Crystal; Symmetry; Case; Functional; Result
Al₇Ca₃Mg₂(100) slab; #12; 9.2 Å slab; DFT (PBEsol); electron work function 3.45 eV
Cd2HgTe3; Pmn21; (100) surface, 9.2 Å film; hybrid DFT (HSE06); valence band maximum below the vacuum level 5.63 eV
powellite (CaMoO₄); -; Pd-on-Ca substitution (Pd_{Ca}), 1/4 substitution; DFT (r2SCAN); substitutional energy 8.33 eV
ordered CdS₀.₆Se₀.₄; #5; neutral S vacancy (V_{S}) (site 2 of 2), cell size N_atoms = 30; hybrid DFT (HSE06); "theoretical largest gap near EF 2.095 eV; theoretical highest occupied to lowest unoccupied eigenvalue gap 2.095 eV"